[GGA-PBEsol] PuK2Cl6 [C2/m], (0 0 1) surface plane, 12.0 Å slab (remark: doubtful: the cells may differ in a second way, such as a distortion that only some of them made, so their differences needn't come from the stated change): surface energy = 0.07 J m⁻²
[r²SCAN] IrTaSi [Pnma], (1 1 0) surface plane, 8.1 Å slab: surface energy = 2.92 J m⁻²
[r²SCAN] Al2GaPSb2 [Cm], (0 1 0) surface plane, 10.5 Å slab: surface energy = 0.67 J m⁻²
[MS-PBEl] BaAsF [Cmcm], (0 0 1) surface plane, 10.7 Å slab (remark: doubtful: it includes the strain energy of another functional's geometry): surface energy = 0.35 J m⁻²